| Compound | System | Theory | Remark | Isotropic C-13 hyperfine coupling of the atom with the most spin (charge state -1) [MHz] |
|---|---|---|---|---|
| O vacancy near where SiO2 meets the (1-100) face of 4H-SiC | 2-coordinated site (all Si) in amorphous SiO2, 1.2 Å away from interface 2 | HSE06 | one site in one model; the defect moves or rebonds away from this site; this method missed its lab check | 96.2 |